r2SCAN run on Ti2CdSb3 (#115) finished: largest atomic moment = 0.44 μB, magnetisation = 0.00 T, size of the spin polarisation at Fermi level = 0.00 %, lead of parallel spins over the best other order = -5.2 meV per magnetic atom
r2SCAN run on CoNiBeSi (#129) finished: largest atomic moment = 0.71 μB, magnetisation = 0.22 T, size of the spin polarisation at Fermi level = 27 %, lead of parallel spins over the best other order = 28 meV per magnetic atom
r2SCAN+rVV10 run on MnPd15Se32 (#1) (remark: the magnetic order is undecided) finished: largest atomic moment = 4.23 μB, magnetisation = 0.00 T, size of the spin polarisation at Fermi level = 0.00 %, lead of parallel spins over the best other order = -2 meV per magnetic atom
r2SCAN run on FeGe16Si6O44(PO4) (#1) (remark: the magnetic order is undecided) finished: largest atomic moment = 3.73 μB, magnetisation = 0.06 T, lead of parallel spins over the best other order = 0.0 meV per magnetic atom
r2SCAN run on Fe2OsIr (#225) finished: largest atomic moment = 3.19 μB, magnetisation = 0.00 T, size of the spin polarisation at Fermi level = 0.00 %, lead of parallel spins over the best other order = -234 meV per magnetic atom
r2SCAN run on Ba4Eu4Zn3PtO15 (#186) (remark: the magnetic order is undecided) finished: largest atomic moment = 6.04 μB, magnetisation = 0.71 T
r2SCAN run on Ti2Mo3CoAl2 (#12) (remark: the magnetic order is undecided) finished: largest atomic moment = 1.19 μB, magnetisation = 0.00 T, size of the spin polarisation at Fermi level = 0.00 %, lead of parallel spins over the best other order = -1.5 meV per magnetic atom
r2SCAN+U+rVV10 run on Cu2TaO4 (#2) finished: largest atomic moment = 0.68 μB, magnetisation = 0.00 T, lead of parallel spins over the best other order = -6.7 meV per magnetic atom